Computed values

Q: What does PBEsol give for a 2D sheet of PbO (fixed SnO cell)?
A: The mean distance to the nearest neighbour is 2.273 Å, the height between the outermost atoms is 2.525 Å and the mean distance from the Pb site to its 4 nearest neighbours is 2.273 Å.

Q: What does PBE give for HfZr3CN3 in R3m (+2.4% biaxial strain in the (0001) plane, other dimensions held)?
A: The mean distance to the nearest neighbour is 2.319 Å, the shortest distance from N to its first shell of neighbours is 2.298 Å and the longest distance from N to its first shell of neighbours is 2.412 Å.

Task: estimate the PBE result for Al2InSb3 in P3m1 (fixed InGa2Sb3 cell).
Answer: mean distance to the nearest neighbour 2.716 Å and mean distance from the Al site to its 4 nearest neighbours 2.721 Å

Q: What does PBE give for scheelite WCaO4 (biaxially strained by -3% in the (001) plane, cell otherwise fixed)?
A: The mean distance to the nearest neighbour is 1.904 Å, the shortest distance from Ca to its first shell of neighbours is 2.407 Å and the longest distance from Ca to its first shell of neighbours is 2.443 Å.

Q: What does PBEsol give for SnCoCu2S4 in Fmm2 ([010] axis strained by +3%, remaining dimensions unchanged)?
A: The mean distance to the nearest neighbour is 2.276 Å, the shortest distance from Co to its first shell of neighbours is 2.230 Å and the longest distance from Co to its first shell of neighbours is 2.231 Å.

Q: What does PBE give for a sheet of CuAlI4 (+1% biaxial strain in its plane)?
A: The mean distance to the nearest neighbour is 2.788 Å, the height between the outermost atoms is 3.323 Å, the shortest distance from Al to its first shell of neighbours is 2.730 Å and the longest distance from Al to its first shell of neighbours is 2.850 Å.

Q: What does PBE+D3(BJ) give for Ag2Ga2SSe3 in P3m1 (on the lattice of In2Ga2SSe3)?
A: The mean distance to the nearest neighbour is 2.474 Å and the mean distance from the Ag site to its 4 nearest neighbours is 2.578 Å.

Q: What does PBEsol give for ZrScC2 in R-3m (fixed ScTiC2 cell)?
A: The mean distance to the nearest neighbour is 2.227 Å and the mean distance from the Zr site to its 6 nearest neighbours is 2.229 Å.

Q: What does PBE give for InSb in Pmmn (biaxially strained by +1% in the (100) plane, cell otherwise fixed)?
A: The mean distance to the nearest neighbour is 3.074 Å, the shortest distance from Sb to its first shell of neighbours is 3.074 Å and the longest distance from Sb to its first shell of neighbours is 3.122 Å.

Q: What does PBEsol give for PdCoFe6 in Amm2 ([100]–[010] shear strain: +1.5%)?
A: The mean distance to the nearest neighbour is 2.433 Å, the shortest distance from Pd to its first shell of neighbours is 2.477 Å and the longest distance from Pd to its first shell of neighbours is 2.885 Å.

Q: What does PBEsol give for YGdTe2 in P-6m2 (biaxially strained by +2.4% in the (11-20) plane, cell otherwise fixed)?
A: The mean distance to the nearest neighbour is 3.130 Å, the shortest distance from Te to its first shell of neighbours is 3.121 Å and the longest distance from Te to its first shell of neighbours is 3.170 Å.

Task: estimate the PBEsol result for RbSbF6 in R-3 (biaxially strained by +2.4% in the (10-10) plane, cell otherwise fixed).
Answer: mean distance to the nearest neighbour 2.039 Å, shortest distance from Sb to its first shell of neighbours 1.910 Å and longest distance from Sb to its first shell of neighbours 1.911 Å

Task: estimate the PBE result for high-temperature tetragonal NbPO5 ([001]–[100] shear strain: +2.25%).
Answer: mean distance to the nearest neighbour 1.603 Å, shortest distance from O to its first shell of neighbours 1.540 Å and longest distance from O to its first shell of neighbours 1.760 Å

Task: estimate the PBEsol result for rutile-type MgF2 (fixed FeF2 cell).
Answer: mean distance to the nearest neighbour 2.003 Å and mean distance from the Mg site to its 6 nearest neighbours 2.059 Å

Q: What does LDA give for a 2D sheet of ZnMgPI (uniaxial strain εyy = +2%, y in-plane and ⊥ shortest lattice vector)?
A: The mean distance to the nearest neighbour is 2.472 Å, the height between the outermost atoms is 4.034 Å, the shortest distance from I to its first shell of neighbours is 2.848 Å, the longest distance from I to its first shell of neighbours is 2.858 Å and the transverse strain in the plane is -0.722 %.

Q: What does PBE+D3(BJ) give for W4Se7S in Cm ([001]–[010] shear strain: +0.75%)?
A: The mean distance to the nearest neighbour is 2.502 Å, the shortest distance from Se to its first shell of neighbours is 2.530 Å and the longest distance from Se to its first shell of neighbours is 2.543 Å.

Task: estimate the PBEsol result for InAgCs2Cl6 double perovskite ([111] axis strained by +2%, remaining dimensions unchanged).
Answer: mean distance to the nearest neighbour 2.782 Å, shortest distance from Ag to its first shell of neighbours 2.683 Å and longest distance from Ag to its first shell of neighbours 2.683 Å

Task: estimate the PBE result for Pb2NbZrO6 in P4/mmm (+2% biaxial strain in the (001) plane, other dimensions held).
Answer: mean distance to the nearest neighbour 2.247 Å, shortest distance from Pb to its first shell of neighbours 2.948 Å and longest distance from Pb to its first shell of neighbours 2.983 Å

Task: estimate the PBE result for PbCNi3 in Pm-3m (fixed MgCNi3 cell).
Answer: mean distance to the nearest neighbour 2.068 Å and mean distance from the Pb site to its 12 nearest neighbours 2.700 Å

Q: What does r2SCAN give for Mn2La2O3Se2 in I4/mmm ([100] axis strained by -3%, remaining dimensions unchanged)?
A: The mean distance to the nearest neighbour is 2.328 Å, the shortest distance from Mn to its first shell of neighbours is 1.993 Å and the longest distance from Mn to its first shell of neighbours is 2.055 Å.

Task: estimate the PBEsol result for GeSi3O8 in C2 (-1.5% uniaxial strain along [010], other dimensions held).
Answer: mean distance to the nearest neighbour 1.634 Å, shortest distance from Ge to its first shell of neighbours 1.741 Å and longest distance from Ge to its first shell of neighbours 1.743 Å

Task: estimate the PBEsol result for Ge3Si3N8 in P-6 (biaxially strained by +2% in the (0001) plane, cell otherwise fixed).
Answer: mean distance to the nearest neighbour 1.787 Å, shortest distance from Ge to its first shell of neighbours 1.839 Å and longest distance from Ge to its first shell of neighbours 1.884 Å

Task: estimate the r2SCAN result for KO3Cl in Pnma ([001]–[100] shear strain: +2.25%).
Answer: mean distance to the nearest neighbour 1.750 Å, shortest distance from Cl to its first shell of neighbours 1.489 Å and longest distance from Cl to its first shell of neighbours 1.491 Å

Task: estimate the PBE result for SnTiSr2O6 in C2/m (fixed Sr2ZrSnO6 cell).
Answer: mean distance to the nearest neighbour 2.156 Å and mean distance from the Ti site to its 6 nearest neighbours 2.024 Å

Task: estimate the PBE result for Al5ScN6 in R32 (fixed GaAl5N6 cell).
Answer: mean distance to the nearest neighbour 1.893 Å and mean distance from the Sc site to its 5 nearest neighbours 2.100 Å

Q: What does PBE+D3(BJ) give for Ga3InSe4 in P3m1 (fixed InGa3S4 cell)?
A: The mean distance to the nearest neighbour is 2.458 Å and the mean distance from the Se site to its 3 nearest neighbours is 2.467 Å.

Task: estimate the PBEsol result for a 2D sheet of TiMoSe3Te.
Answer: mean distance to the nearest neighbour 2.551 Å, height between the outermost atoms 3.489 Å, lattice constant a 3.404 Å, lattice constant b 5.861 Å and mean distance from the Mo site to its 6 nearest neighbours 2.603 Å

Task: estimate the r2SCAN result for SnIn2Ag3 in P4/mmm ([100] axis strained by +2.25%, remaining dimensions unchanged).
Answer: mean distance to the nearest neighbour 3.067 Å, shortest distance from Ag to its first shell of neighbours 3.056 Å and longest distance from Ag to its first shell of neighbours 3.185 Å

Q: What does rev-vdW-DF2 give for Ge2SbGaTe5 in P3m1 (biaxially strained by -2.4% in the (0001) plane, cell otherwise fixed)?
A: The mean distance to the nearest neighbour is 2.893 Å, the shortest distance from Te to its first shell of neighbours is 2.753 Å and the longest distance from Te to its first shell of neighbours is 3.154 Å.

Task: estimate the r2SCAN result for Nb3HfN4 in Imm2 (biaxially strained by +3% in the (100) plane, cell otherwise fixed).
Answer: mean distance to the nearest neighbour 2.247 Å, shortest distance from Hf to its first shell of neighbours 2.279 Å and longest distance from Hf to its first shell of neighbours 2.302 Å

Q: What does PBEsol give for SnHgCu2Se4 in I-42m (fixed Cu2HgSnS4 cell)?
A: The mean distance to the nearest neighbour is 2.331 Å and the mean distance from the Se site to its 4 nearest neighbours is 2.392 Å.

Q: What does PBE give for CoIr in P63/mmc (biaxially strained by +3.6% in the (0001) plane, cell otherwise fixed) (remark: not the ground state)?
A: The mean distance to the nearest neighbour is 2.635 Å, the shortest distance from Ir to its first shell of neighbours is 2.635 Å and the longest distance from Ir to its first shell of neighbours is 2.764 Å.